DFT results

Q: What does r²SCAN+rVV10 give for an F atom (bonded to In of the surface) of reacted ClF3 (split into ClF2 (on In and O) and F (on In)) on C-type (bixbyite) In2O3(111) without adsorbates (adsorption density 0.56 nm⁻²) (remark: other products may be lower)?
A: The bond length between adsorbate F and surface In is 2.10 angstrom and the Δz above the uppermost heavy atom of the adsorbate-free surface is 0.8 angstrom.